First-principles data

compound	symmetry	case	theory	remark	result
amorphous In-Ga-O with In:Ga = 1:1	-	Ga atom (bonded to 4 O; 3.97 Å from the defect) at an O vacancy with one H 2.6 Å away (charge -1; as H on metal; the missing O was bonded to 2 In and 1 Ga; the metals nearest to the vacant site are Ga at 1.6 Å, In at 1.9 Å, In at 2.0 Å, Ga at 3.6 Å and In at 3.7 Å)	r2SCAN meta-GGA	not checked against measurements; a learned potential made the glass; metals trap two of the electrons, and in HSE06 such forms are almost never as stable as charge +1; without the cell's charged background, about 0.2 eV higher per unit of positive charge; with the core hole its sign may differ	Ga 1s BE shift (initial state only) vs. mean Ga BE of the defect-free film -0.01 eV; ΔE_B(Ga 1s, initial state) with respect to the same site in the defect-free cell -0.07 eV
amorphous In-Ga-Zn-O (In:Ga:Zn = 5:1:3)	-	O atom (bonded to 2 In and 2 Zn; 2.99 Å from the defect) at an O vacancy (charge +2; the missing O was bonded to 3 In and 1 Zn; nearest metals Zn at 2.2 Å, In at 2.4 Å, In at 2.5 Å, In at 2.6 Å and In at 3.0 Å)	r2SCAN meta-GGA	not checked against measurements; a learned potential made the glass; without the cell's charged background, about 0.2 eV higher per unit of positive charge; with the core hole its sign may differ	O 1s BE shift (initial state only) vs. mean O BE of the defect-free film 0.33 eV; ΔE_B(O 1s, initial state) with respect to the same site in the defect-free cell 0.11 eV
baddeleyite-type HfO2	-	Zr substituting for Hf next to Lu substituting for Hf, charge -1, atom: Zr with 7 O at 2.00 to 2.28 Å, part of the defect	HSE06 ΔSCF on r²SCAN geometries	such values missed their lab check, which had only other elements	Zr 3d XPS chemical shift vs. Zr on the Hf site (q = 0) -0.32 eV
wurtzite GaN	P63mc	Mn substituting for Ga next to Be substituting for Ga, charge +1, spin 1, about Cs symmetry, nucleus: Mn with 4 N at 1.72 to 1.84 Å, part of the defect and with the most spin	HSE06 hybrid DFT	transition-metal guests' couplings missed their lab check; the orbital term is left out, and may be large	principal value of A(⁵⁵Mn) with the smallest absolute value -46.6 MHz; ⁵⁵Mn principal hyperfine coupling constant of intermediate magnitude -57.6 MHz; A(⁵⁵Mn) principal value of largest magnitude -131 MHz; contact hyperfine coupling of manganese-55 arising from core spin polarization -270 MHz
gas-phase reaction of RuF5 with (CH3)2NNH2 to form Ru(CH3N(CH3)NH)F4 by proton transfer and HF elimination	-	-	PBE0-D3(BJ)//ωB97X-D3(BJ)	the same calculation in ωB97M-V missed its lab check on activation energies	transition-state enthalpy relative to the free reactants at 298 K for the quartet pathway -142.4 kJ/mol
zinc-blende GaP	F-43m	N on P's site next to Zn on Ga's site, charge -1, C3v symmetry	HSE06 at r²SCAN's lattice	-	⟨d(N–Ga)⟩ (defect N, 3 neighbors, 64-site cell, 1 k-point) 2.008 angstrom
4H-SiC	P63mc	Sc on Si's site next to Ti on Si's site, 4H polytype, charge 0, spin 1/2, on the quasi-cubic site of Si and the quasi-cubic site of Si, about C1 symmetry, nucleus: Si with 4 C at 1.87 to 1.88 Å, 1.87 Å from the atom with the most spin	PBEsol on HSE06 geometries	-	N↑ − N↓ in the atom's Voronoi cell 0.006 electrons
gaseous RhCp(NCMe)	-	name: (acetonitrile)(cyclopentadienyl)rhodium	B2GP-PLYP-D3(BJ)//ωB97X-D3(BJ)	not checked against measurements; the ion may have a lower form	electron affinity E(optimized neutral) − E(optimized anion) 0.97 eV
bilayer of HfSSe (S-Hf-Se from the bottom) on HfSe2 in AbC AcB stacking	-	atomic planes listed from the bottom, A/B/C for anions, layers strained to share one in-plane unit cell	rev-vdW-DF2	not checked against measurements	electrostatic potential step Δφ across the slab (vacuum above minus below) 28.2 mV; rigid-layer shear mode frequency 11.8 1/cm; rigid-layer LBM frequency 27.5 1/cm
Te-doped GaP (F-43m, 7.7×10²⁰ cm⁻³, 3.12% of P sites substituted)	-	neutral dopants arranged periodically, fixed undoped r2SCAN cell, without spin-orbit interaction	r2SCAN meta-GGA	the same calculation in HSE06 missed its lab check	calculated change in E_g with doping (host-like valence edge to host-like conduction edge) -0.038 eV
slab model of the monoclinic Hf0.5Zr0.5O2 (001) surface (P21/c, free-standing, 6 cation layers)	-	Hf and Zr planes in alternation, 2×1 cell, bare slab, 2 Lu substituted for Hf and 1 O vacancy per 53 Å² cell, dopants at mid-thickness	one-shot HSE06 on r²SCAN+rVV10 orbitals and geometries	not checked against measurements	Lu solution energy with bixbyite Lu2O3 as source and monoclinic HfO2 as sink 0.623 eV per Lu
substitutional Zn on the W site in amorphous W64B20N16	-	average over sites	r2SCAN meta-GGA	not checked against measurements; a learned potential made the glass	substitution energy with bulk Zn and bulk W as reference states 0.96 eV
amorphous Ga-Zn oxide (Ga:Zn = 2:1)	-	Ga atom (bonded to 5 O; 3.78 Å from the defect) at an O vacancy with one H 3.5 Å away (charge -1; as H on metal; the missing O was bonded to 2 Ga and 1 Zn; the metals nearest to the vacant site are Ga at 1.3 Å, Ga at 1.8 Å, Zn at 2.1 Å, Ga at 3.2 Å and Ga at 3.5 Å)	r2SCAN meta-GGA	not checked against measurements; a learned potential made the glass; metals trap two of the electrons; without the cell's charged background, about 0.2 eV higher per unit of positive charge; with the core hole its sign may differ	Ga 1s BE shift (initial state only) vs. mean Ga BE of the defect-free film 0.07 eV; ΔE_B(Ga 1s, initial state) with respect to the same site in the defect-free cell -0.10 eV
zinc-blende GaAs	-	Sn substituting for As, net spin moment: 1 μB for charge 0, 0 μB for charge -1	HISS	-	generalised configuration coordinate offset ΔQ between the 0 and -1 charge states 2.03 amu^½ Å; largest shift in atomic position between the relaxed 0 and -1 charge states 0.11 angstrom
a-GeO2	-	reaction Ge-O + HCl → Ge-Cl + H-O of one molecule with one Ge-O bond, a single typical 1.74 Å bond between the attacked Ge (bound to 4 O) and the leaving O (bound to 2 Ge, bond angle 127°)	r²SCAN+rVV10	barely checked against measurements; a learned potential made the glass; other bonds change too; probably about 0.2 eV too low, to judge by coupled cluster on molecules; the attacked bond doesn't fully break; a higher saddle may lie on the way	transition-state energy relative to the gas-phase molecule and pristine glass 0.56 eV; E_act with respect to the molecule's most favorable state next to the bond 0.96 eV
Ru	P63/mmc	tin atoms randomly occupying ruthenium lattice sites, N_defects/N_sites = 3.1/100	GGA-PBEsol	-	closest Sn···Sn contact 2.81 angstrom; smallest separation between any tin atom and its nearest ruthenium neighbour 2.62 angstrom; closest Ru···Ru contact 2.52 angstrom